First-principles data

We ran DFT (r2SCAN) on MgZn2Se3 (No. 119) and found that its me* is 0.16 m_e.
When Ca4Zn2N2AsP (No. 6) is calculated with DFT (r2SCAN), the me* is 0.73 m_e.
When C12H4F4Cl2O2 (No. 2) is calculated with rVV10, the me* is 2.02 m_e.
When SrPb3Po4 (No. 221) is calculated with TASK, the me* is 0.13 m_e.